First-principles data

With r²SCAN, we obtain for Zn3Au13 (P4mm, no. 99) a lightness in the CIE L*a*b* color space of 87, a CIELAB red-green coordinate a* of 11, a CIELAB b* of 21 and a chroma C* of 23.

Calculations on LaAuBi (C2/m) with r2SCAN+rVV10 yield a lightness in the CIE L*a*b* color space of 77, a CIELAB red-green coordinate a* of 2, a CIELAB b* of 1 and a chroma C* of 3.

With r2SCAN+rVV10, we obtain for Fr2Te2Se3 (C2/m) a lightness in the CIE L*a*b* color space of 68, a CIELAB red-green coordinate a* of 6, a CIELAB b* of 10 and a chroma C* of 12.

With r2SCAN+rVV10, we obtain for ScYSb2 (P4/mmm, no. 123) a lightness in the CIE L*a*b* color space of 71, a CIELAB red-green coordinate a* of 0.00, a CIELAB b* of 1 and a chroma C* of 1.

With r²SCAN, we obtain for Ca2NbNi3As4 (P-4m2) a lightness in the CIE L*a*b* color space of 73, a CIELAB red-green coordinate a* of -4, a CIELAB b* of 5 and a chroma C* of 6.

Calculations on AlTaCo2 (P4/mmm, no. 123) with r²SCAN yield a lightness in the CIE L*a*b* color space of 75, a CIELAB red-green coordinate a* of -2, a CIELAB b* of 0.00 and a chroma C* of 2.

With r²SCAN, we obtain for Ir2ZrSi2 (I4/mmm, no. 139) a lightness in the CIE L*a*b* color space of 75, a CIELAB red-green coordinate a* of 1, a CIELAB b* of 7 and a chroma C* of 7.

With r²SCAN, we obtain for CuRh3La4 (Pmm2, no. 25) a lightness in the CIE L*a*b* color space of 79, a CIELAB red-green coordinate a* of 0.00, a CIELAB b* of 2 and a chroma C* of 2.

With r²SCAN, we obtain for Cu3CaSe3 (R-3, no. 148) a lightness in the CIE L*a*b* color space of 48, a CIELAB red-green coordinate a* of 0.00, a CIELAB b* of -10 and a chroma C* of 10.

With r²SCAN, we obtain for Ca2Pd7GaP3 (I-4m2) a lightness in the CIE L*a*b* color space of 77, a CIELAB red-green coordinate a* of -3, a CIELAB b* of 6 and a chroma C* of 6.

With r²SCAN, we obtain for La2Zn15In2 (R-3m) a lightness in the CIE L*a*b* color space of 87, a CIELAB red-green coordinate a* of -2, a CIELAB b* of 0.00 and a chroma C* of 2.

Calculations on Sr6RhIr (C2/m) with r2SCAN+rVV10 yield a lightness in the CIE L*a*b* color space of 76, a CIELAB red-green coordinate a* of -1, a CIELAB b* of 9 and a chroma C* of 9.

With r²SCAN, we obtain for Al3Rh2NiHf3 (P-62m, no. 189) a lightness in the CIE L*a*b* color space of 78, a CIELAB red-green coordinate a* of -4, a CIELAB b* of 0.00 and a chroma C* of 4.

Calculations on Ga2Pt3Yb (P6/mmm, no. 191) with r²SCAN yield a lightness in the CIE L*a*b* color space of 83, a CIELAB red-green coordinate a* of 1, a CIELAB b* of -2 and a chroma C* of 3.

Calculations on BiAu10La (Pmmm, no. 47) with r²SCAN yield a lightness in the CIE L*a*b* color space of 79, a CIELAB red-green coordinate a* of 0.00, a CIELAB b* of 5 and a chroma C* of 5.

Calculations on YHf3Rh4 (R-3m) with r²SCAN yield a lightness in the CIE L*a*b* color space of 76, a CIELAB red-green coordinate a* of 0.00, a CIELAB b* of 10 and a chroma C* of 10.

With r²SCAN, we obtain for RhNb3 (Fm-3m, no. 225) a lightness in the CIE L*a*b* color space of 88, a CIELAB red-green coordinate a* of -1, a CIELAB b* of 4 and a chroma C* of 4.

Calculations on Sn2PtSrSi (I4mm, no. 107) with r²SCAN yield a lightness in the CIE L*a*b* color space of 77, a CIELAB red-green coordinate a* of 1, a CIELAB b* of -5 and a chroma C* of 5.

Calculations on CuPt5Pd4 (P4/mmm, no. 123) with r²SCAN yield a lightness in the CIE L*a*b* color space of 89, a CIELAB red-green coordinate a* of 1, a CIELAB b* of 5 and a chroma C* of 5.

Calculations on Ca5AuIn4 (P4/mmm) with r²SCAN yield a lightness in the CIE L*a*b* color space of 81, a CIELAB red-green coordinate a* of 6, a CIELAB b* of 4 and a chroma C* of 8.

With r²SCAN, we obtain for Au6MgSc2 (C2/m, no. 12) a lightness in the CIE L*a*b* color space of 75, a CIELAB red-green coordinate a* of 0.00, a CIELAB b* of 4 and a chroma C* of 4.

Calculations on Be5Rh3 (Cmmm, no. 65) with r²SCAN yield a lightness in the CIE L*a*b* color space of 78, a CIELAB red-green coordinate a* of 2, a CIELAB b* of 2 and a chroma C* of 3.

Calculations on AlAg2Y2 (Immm, no. 71) with r²SCAN yield a lightness in the CIE L*a*b* color space of 82, a CIELAB red-green coordinate a* of 3, a CIELAB b* of 11 and a chroma C* of 12.

With r2SCAN+rVV10, we obtain for ordered SrMg0.5Zn0.5Bi2 (I-4m2, no. 119) a lightness in the CIE L*a*b* color space of 67, a CIELAB red-green coordinate a* of -2, a CIELAB b* of -13 and a chroma C* of 13.

With r²SCAN, we obtain for GaTiSc2N (P4/mmm, no. 123) a lightness in the CIE L*a*b* color space of 77, a CIELAB red-green coordinate a* of -3, a CIELAB b* of -1 and a chroma C* of 3.

Calculations on Au9Hf (C2/m, no. 12) with r²SCAN yield a lightness in the CIE L*a*b* color space of 81, a CIELAB red-green coordinate a* of 3, a CIELAB b* of 3 and a chroma C* of 4.

Calculations on Ti2PdPtCu2In2 (P-4m2) with r²SCAN yield a lightness in the CIE L*a*b* color space of 71, a CIELAB red-green coordinate a* of 2, a CIELAB b* of -1 and a chroma C* of 2.

With r²SCAN, we obtain for Hf3Pd12Bi (P4/mmm) a lightness in the CIE L*a*b* color space of 81, a CIELAB red-green coordinate a* of -1, a CIELAB b* of -3 and a chroma C* of 3.

Calculations on Au2Ag5Pd5 (C2/m, no. 12) with r²SCAN yield a lightness in the CIE L*a*b* color space of 80, a CIELAB red-green coordinate a* of 1, a CIELAB b* of 5 and a chroma C* of 5.

Calculations on SnInPd (Fmmm, no. 69) with r²SCAN yield a lightness in the CIE L*a*b* color space of 85, a CIELAB red-green coordinate a* of -2, a CIELAB b* of 1 and a chroma C* of 3.

With r²SCAN, we obtain for CuAu6Al (Cmmm) a lightness in the CIE L*a*b* color space of 85, a CIELAB red-green coordinate a* of 0.00, a CIELAB b* of 12 and a chroma C* of 12.

With r²SCAN, we obtain for orthorhombic Cu2GeSe3 a lightness in the CIE L*a*b* color space of 60, a CIELAB red-green coordinate a* of -3, a CIELAB b* of -1 and a chroma C* of 4.